DFT results

gas-phase EI fragmentation pathway IrF2Cl2 + e⁻ → IrF2Cl + Cl⁺ + 2e⁻ | PBE0-D3(BJ)//ωB97X-D3(BJ) (remark: not checked against measurements) | thermochemical threshold at 0 K 15.64 eV
gaseous Hf(EtCp)(NMe2)3⁺, doublet, cation of: tris(dimethylamido)(ethylcyclopentadienyl)hafnium | ωB97X-D3(BJ) | Hirshfeld charge q(Hf) 0.62 e | net charge on the EtCp moiety from Hirshfeld population analysis 0.15 e | minimum Hirshfeld charge of any NMe2 ligand -0.08 e | highest Hirshfeld charge on an NMe2 ligand 0.36 e | Hirshfeld spin population on the Hf atom -0.01 | Hirshfeld spin population on the ethylcyclopentadienyl ligand 0.05
•C≡Si3 defect near the interface of SiO2 on polar-face 4H-SiC in model 3, 1.0 Å into the 4H-SiC from its (000-1) carbon-face interface with SiO2 (interface 2) | TASK (remark: one site in one model; the same calculation in HSE06 failed its lab check) | Hubbard U of the defect level, U_eff, with q = 0 as the middle charge state 1.80 eV
4H-silicon carbide, vacancy-assisted diffusion of substitutional oxygen on carbon sites, path: the lowest for long-range travel within one plane, charge +2 | r2SCAN (remark: a rival form or path lies close; not checked against measurements) | migration barrier at a hydrostatic volumetric strain of -1.5% 4.188 eV | migration barrier at a hydrostatic volumetric strain of +1.5% 4.096 eV | hopping barrier for (001) biaxial strain of -2% 3.553 eV | migration energy at -1% strain under uniaxial stress along [100], most favorable orientation 4.044 eV | migration energy at +1% strain under uniaxial stress along [100], most favorable orientation 4.213 eV
amorphous multicomponent oxide with In, Ga and Zn cations in a mole ratio of 3:1:2, Ga atom (bonded to 4 O; 3.80 Å from the defect) at an O vacancy holding two H (charge 0; as two H on metals; the missing O was bonded to 1 In, 1 Ga and 2 Zn; nearest metals Zn at 1.9 Å, Ga at 1.9 Å, Zn at 2.2 Å, In at 2.8 Å and Ga at 3.4 Å) | HSE06 on r2SCAN geometries (remark: such values missed their lab check; a learned potential made the glass) | ⁷¹Ga quadrupole coupling constant (C_Q) 11.5 MHz
amorphous In-Ga-Zn oxide (In:Ga:Zn = 5:1:3), Zn atom (bonded to 4 O at 1.92 to 2.10 Å), defect-free, quenched sample 2 | LAK on r2SCAN geometries (remark: such values missed their lab check; a learned potential made the glass) | ⁶⁷Zn quadrupole coupling C_Q (eQV_zz/h) 25.1 MHz
adsorbed CH3 on the Ni-terminated (100) surface of δ-Ni2Si (axis setting b < a < c), A = 1.05 nm² | optB88-vdW//rev-vdW-DF2 (remark: not checked against measurements; the surface itself rearranges; at best metastable in rev-vdW-DF2; may be far too high, as forms that rebuild the surface were set aside) | coverage-averaged adsorption energy at 12.4/nm², per adsorbate, negative when stable -1.26 eV
inward diffusion of H at the W(110) surface, 1.8 H atoms/nm², from its most stable site up to 2.15 Å deep to that 2.15 to 4.3 Å deep, no tunneling | RPBE + harmonic transition-state theory on rescaled rev-vdW-DF2 geometries and vibrations | log₁₀ k (T = 200 °C, k in s⁻¹) 9.3 | log₁₀ k (T = 300 °C, k in s⁻¹) 10.0 | log₁₀ k (T = 400 °C, k in s⁻¹) 10.5
Ti2Rh (I4/mmm) | TASK (remark: not checked against measurements) | ballistic conductance per unit area across the (001) plane 0.403 ×10¹⁵ S/m² | ballistic conductance per unit area across the (100) plane 0.588 ×10¹⁵ S/m² | ballistic conductance per unit area across the (110) plane 0.512 ×10¹⁵ S/m² | ballistic conductance per unit area across the (101) plane 0.568 ×10¹⁵ S/m² | ballistic conductance per unit area across the (111) plane 0.514 ×10¹⁵ S/m² | ballistic conductance per area, mean over all planes 0.504 ×10¹⁵ S/m²
aqueous cleavage of the Si-N bond of SiF3-N(SiH3)2 (a cluster model of silicon nitride) by water (helped by NH4⁺), 3 extra explicit H2O, [etchant] = 1 M, associative alternative to the lowest pathway found | r2SCAN-D4/SMD//B3LYP-D4 (remark: this method missed its lab check; ωB97M-V's Si-N barriers are far below those from measured etch rates) | ΔG‡(25 °C, largest rise from reactants or any earlier minimum) 40.1 kJ/mol
ZrPdSi (Pnma), r2SCAN cell and atomic positions, with c > a > b | r2SCAN | average carrier speed at the Fermi level 3.47 ×10⁵ m/s
the Σ49 (853)[-111] symmetric tilt grain boundary in bcc Mo | r2SCAN + Landauer transport (remark: this method missed its lab check; may not be converged) | specific resistance (resistance × area) 0.832 fΩ m² | average probability of electron reflection 49.8 % | Landauer conductance divided by cross-sectional area 0.5988 ×10¹⁵ S/m²
lone Os adatom at an A-type step edge on the Os(0001) surface | r2SCAN+rVV10 (remark: this method missed its lab check on metal adatoms) | adsorption energy at the step foot, relative to the free atom (negative = bound) -8.224 eV
gas-phase dissociative ionization e⁻ + Si(nPr)(OMe)2 → Si(nPr)(OMe) + OCH3⁺ (rearranged) + 2 e⁻ | CCSD(T)//ωB97X-D3(BJ) (remark: not checked against measurements) | thermochemical threshold at 0 K 10.52 eV
beta-silicon nitride, arsenic incorporated on the nitrogen sublattice (As_N), N(6h) site, +2 charge state, off-center As resembling an interstitial-vacancy pair | HSE06 | minimum principal value of the onsite force-constant tensor Φii of the arsenic atom 9.8 eV/Å² | on-site IFC of As (intermediate axis) 9.9 eV/Å² | on-site force constant of As along the stiffest direction 17.0 eV/Å²
single Ca atom on defective monolayer h-BN (free-standing, 4-atom vacancy: one B and its three first neighbours) | HSE06+rVV10 on r2SCAN+rVV10 geometries (remark: not checked against measurements; leaving the opening costs more) | cross-layer diffusion barrier starting at the landing site 0.35 eV
reaction SiCH3* → CH3* + Si* on Co/Si-terminated CoSi(100) precovered with 7.7 O per nm², A = 1.17 nm² | r2SCAN+rVV10//rev-vdW-DF2 (remark: not checked against measurements; the surface itself rearranges; the energy of spin polarization is rev-vdW-DF2's; the layer rearranges into a lower form than its reference; the layer has a lower arrangement that the search missed; the slab's lower magnetic state isn't used) | ΔEr (each adsorbed species calculated separately) 0.06 eV
Hf0.25Zr0.75O2 in the polar orthorhombic Pca2_1 phase, σ = 0, single SQS configuration, Zr24Hf8O64 | r2SCAN+rVV10 | mean Bader charge on Hf atoms 2.73 e | mean Bader charge on Zr atoms 2.69 e | mean Bader charge on O atoms -1.35 e
reaction Ta(N(CH3)2)* + H* → Ta* + HN(CH3)2* on Al-terminated Al3Ta(110) | RPBE//rev-vdW-DF2 (remark: the saddle is only one stage's, and another may be higher; DFT didn't follow the whole path) | activation energy Ea (reference: reactants adsorbed separately) 1.27 eV
Al (Fm-3m), Ge on Al's site at the coherent twin boundary on (111) | r2SCAN (VASP) (remark: not checked against measurements) | E_seg at the site nearest the fault plane, negative for binding -0.070 eV
bare (100)-oriented germanium surface with asymmetric dimers in a primitive (2×2) pattern, reacted InMe3 (split into C2H6In (on Ge) and CH3 (on Ge)), surface coverage 0.78 nm⁻² | r2SCAN on r2SCAN+rVV10 geometries (remark: other products may be lower) | vacuum level (VL) shift due to the adsorbate, referenced to the adsorbate-free surface -0.48 eV
hydroxylated m-HfO2(-111) (2.3 terminal OH and 2.3 μ-OH per nm²), band of the Zn-C stretch of CH2 bonded to C and Zn (one mode per cell) at the reacting site after the step O-H* + ZnEt2 → O-ZnEt* + C2H6, simulation cell of 1.3 nm² | r2SCAN+rVV10 (remark: such values missed their lab check in r2SCAN+rVV10; the product may have lower forms) | harmonic wavenumber 547 cm⁻¹ | ω_harm (D in place of H) 502 cm⁻¹
aqueous cleavage of the Sb-O bond of Sb(OH)2-OSb(OH)2 (a cluster model of the native oxide of a III-V compound of Sb) by H3PO4, 3 additional explicit water molecules, 1 M etchant, associative mechanism | LC-ωPBE-D3(BJ)/SMD//B3LYP-D4 (remark: this method missed its lab check) | ΔG‡(25 °C, largest rise from reactants or any earlier minimum) 18.9 kJ/mol | common logarithm of the transition-state theory (TST) rate per bond per second in 1 molar etchant at 25 °C 9.5
pristine copper (111) substrate, surface Cu atom (bonded to 9 Cu, and to O of the adsorbate; 0.1 Å above the adsorbate-free surface's top heavy atom; one of 5 alike) beside reacted Ge(OMe)4 (split into C3H9GeO3 (on Cu) and CH3O (on Cu)), surface coverage 1.14 nm⁻² | PBEsol ΔSCF on r2SCAN+rVV10 geometries (remark: its lab check passed, but had no case like this; other products may be lower) | Cu 2p3/2 binding energy (referenced to the Fermi level, calibrated to one measured line) 932.46 eV | Cu 2p3/2 binding energy shift relative to the substrate peak -0.35 eV